Simulation summary

Task: estimate the PBE result for ReSTe (space group R3m, #160).
Answer: DOS near EF (about ±0.2 eV) 0.818 states/eV per atom and ⟨vF⟩ 2.890 10⁵ m/s

Task: estimate the PBEsol result for Ni2AuSn (space group Fm-3m, #225).
Answer: min. optical phonon freq. at Γ (imag. as negative) 135.2 cm⁻¹